1. α-cristobalite SiO2(101) with 4.9 single silanols per nm², band of the O-C stretch of CH3 bonded to O (one mode per cell) at the reacting site after the step O-H* + Hf(MeCp)2Me(OMe) → O-Hf(MeCp)Me(OMe)* + MeCpH, 1.6 nm² cell: r²SCAN+rVV10 (remark: the product may have lower forms) average length of the stretching bonds 1.412 angstrom, interatomic force constant along the bond axis, from the Cartesian Hessian 21.2 eV/Å², participation of the named motion in the band 70 %